Computed values

compound  space group  case  theory  average volume per atom [A^3/atom]
Al2Ga3N6Sc  P3m1  -  PET-OMAD-S (machine-learned potential)  11.5
MgZn  Pm-3m  at 5 GPa  PBEsol  16.0
Ni2MnGa  Fm-3m  -  PBEsol  11.7
Ga3Hf3Ti2  P63/mcm  -  r2SCAN  18.0